Crystal & Space group & Case & Method & Calculated minimum direct energy gap [eV] \\
\hline
Cs2TlInCl4 (cesium thallium indium chloride) & P2/m, no. 10 & - & DD-r²SCANH & 5.280 \\
AlBAs2 & R3m, no. 160 & under an applied pressure of 5 GPa & PBE0 & 2.197 \\